Simulation summary

At the r2SCAN level, Sc2GaC (P63/mmc) shows a bulk modulus of 93 GPa.